Simulation summary

At the transition-state theory on r2SCAN+rVV10 level, the reaction OctPO3H2 → C8H18O3P* + H* (by C-H scission; OctPO3H2 = octylphosphonic acid) on clean Mo(110) (1.54 nm² cell, gas at 10 Pa) (remark: this method missed its lab check on sticking probabilities; crowded by its periodic images; with estimated vibrations) shows a log10 of the net rate per site in s⁻¹, ignoring competing reactions (150 °C) of 4.2, a log10 of the net rate per site in s⁻¹, ignoring competing reactions (250 °C) of 4.2, a log10 of the net rate per site in s⁻¹, ignoring competing reactions (350 °C) of 4.2 and a log10 of the net rate per site in s⁻¹, ignoring competing reactions (450 °C) of 4.1.
According to transition-state theory on rev-vdW-DF2//r2SCAN+rVV10, the reaction [C5H7O2]* + WCl5 → Cl* + [C5H7O2]WCl4* at a full inhibitor layer of acetylacetone (enol) (bound by Hacac + OH* → C5H7O2* + H2O; 3.6 per nm²), less one molecule per cell, on a-Al₂O₃ (7.2 OH/nm²) (1.11 nm² cell, gas at 10 Pa) (remark: not checked against measurements; a surface atom is drawn up, over an unknown barrier; from a constrained structure, not a true saddle; includes a rearrangement of the surface; one patch of a glass that a learned potential made; the product can fall back, so it assumes a further step that takes 1 s; the slab has a lower form; with estimated vibrations) has a log10 of the net rate per site in s⁻¹, ignoring competing reactions (250 °C) of -4.4, a log10 of the net rate per site in s⁻¹, ignoring competing reactions (400 °C) of -6.6 and a log10 of the net rate per site in s⁻¹, ignoring competing reactions (550 °C) of -8.0.
At the transition-state theory on ωB97M-V//r2SCAN+rVV10 level, the reaction Ru(acac)2(CO)2 → Ru(acac)2(CO)* + CO (Ru(acac)2(CO)2 = bis(acetylacetonato)dicarbonylruthenium) at a full inhibitor layer of acetic acid (bound by AcOH + OH* → C2H3O2* + H2O; 3.4 per nm²), less one molecule per cell, on a-SiO₂ (4.1 OH/nm²) (1.45 nm² cell, gas at 10 Pa) (remark: not checked against measurements; one patch of a glass that a learned potential made; the slab has a lower form; with estimated vibrations) shows a log10 of the net rate per site in s⁻¹, ignoring competing reactions (150 °C) of -12.2, a log10 of the net rate per site in s⁻¹, ignoring competing reactions (250 °C) of -10.6 and a log10 of the net rate per site in s⁻¹, ignoring competing reactions (350 °C) of -9.5.
At the transition-state theory on rev-vdW-DF2//r2SCAN+rVV10 level, the reaction [S]* + AlCl3 → Cl* + [S]AlCl2* at a full inhibitor layer of butanethiol (bound by BuSH → C4H9* + S* + ½ H2; 2.7 per nm²) on clean W(110) (1.48 nm² cell, gas at 10 Pa) (remark: not checked against measurements; an unconfirmed saddle; the product can fall back, so it assumes a further step that takes 1 s; with estimated vibrations) shows a log10 of the net rate per site in s⁻¹, ignoring competing reactions (150 °C) of -11.9, a log10 of the net rate per site in s⁻¹, ignoring competing reactions (250 °C) of -9.6 and a log10 of the net rate per site in s⁻¹, ignoring competing reactions (350 °C) of -8.2.
According to transition-state theory on HSE06-D3(BJ)//r2SCAN+rVV10, the reaction Ru(tmm)(CO)3 → Ru(tmm)(CO)2* + CO (Ru(tmm)(CO)3 = tricarbonyl(trimethylenemethane)ruthenium) at a full inhibitor layer of butanethiol (bound by BuSH + OH* → C4H9S* + H2O; 2.7 per nm²) on a-TiO₂ (4.1 OH/nm²) (1.46 nm² cell, gas at 10 Pa) (remark: not checked against measurements; one patch of a glass that a learned potential made; with estimated vibrations) has a log10 of the net rate per site in s⁻¹, ignoring competing reactions (150 °C) of -16.2, a log10 of the net rate per site in s⁻¹, ignoring competing reactions (250 °C) of -13.3 and a log10 of the net rate per site in s⁻¹, ignoring competing reactions (350 °C) of -11.3.
At the transition-state theory on ωB97M-V//r2SCAN+rVV10 level, the reaction [CH3O3S]* + Mo(CO)6 → [CH3O3S]Mo(CO)5* + CO at a full inhibitor layer of methanesulfonic acid (bound by MeSO3H + NH2* → CH3SO3* + NH3; 3.4 per nm²) on amorphous Si3N4 with 4.3 NH2 and 4.3 NH per nm² (1.16 nm² cell, gas at 10 Pa) (remark: not checked against measurements; its edge-sharing tetrahedra may be unusually reactive; one patch of a glass that a learned potential made; the slab has a lower form; with estimated vibrations) shows a log10 of the net rate per site in s⁻¹, ignoring competing reactions (150 °C) of -7.2, a log10 of the net rate per site in s⁻¹, ignoring competing reactions (250 °C) of -5.8 and a log10 of the net rate per site in s⁻¹, ignoring competing reactions (350 °C) of -4.8.
According to transition-state theory on optB88-vdW//r2SCAN+rVV10, the reaction [C5HF6O2]* + Ru(EtCp)2 → EtCp* + [C5HF6O2]Ru(EtCp)* (Ru(EtCp)2 = bis(ethylcyclopentadienyl)ruthenium) at a full inhibitor layer of hexafluoroacetylacetone (enol) (bound by Hhfac → C5HO2F6* + ½ H2; 2.8 per nm²) on pristine (100) surface of TiN (1.78 nm² cell, gas at 10 Pa) (remark: not checked against measurements; from a constrained structure, not a true saddle; its electronic state is in doubt; the final products' energy is unknown; with estimated vibrations) has a log10 of the net rate per site in s⁻¹, ignoring competing reactions (150 °C) of -93.7, a log10 of the net rate per site in s⁻¹, ignoring competing reactions (250 °C) of -76.0 and a log10 of the net rate per site in s⁻¹, ignoring competing reactions (350 °C) of -63.9.
At the transition-state theory on HSE06-D3(BJ)//r2SCAN+rVV10 level, the reaction O-H* + MoO2Cl2 → O-MoO2Cl* + HCl at a full inhibitor layer of (dimethylamino)trimethylsilane (bound by SiMe3(NMe2) + H* → SiC3H9* + C2H7N; 2.7 per nm²) on amorphous WO₃ surface bearing 4.1 OH groups per square nanometer, a model of the native oxide on W metal (1.46 nm² cell, gas at 10 Pa) (remark: not checked against measurements; from a constrained structure, not a true saddle; one patch of a glass that a learned potential made; the products lie above the transition state; with estimated vibrations) shows a log10 of the net rate per site in s⁻¹, ignoring competing reactions (250 °C) of -10.8, a log10 of the net rate per site in s⁻¹, ignoring competing reactions (400 °C) of -8.0 and a log10 of the net rate per site in s⁻¹, ignoring competing reactions (550 °C) of -6.4.